Simulation summary

When a Ga atom (bonded to 4 O at 1.78 to 1.94 Å) in amorphous-phase InGaZnO₄ (defect-free, melt-quenched sample 1) is calculated with r2SCAN (remark: such values missed their lab check; a learned potential made the glass), the C_Q (e²qQ/h) of ⁷¹Ga is 24.6 MHz and the EFG tensor asymmetry is 0.71.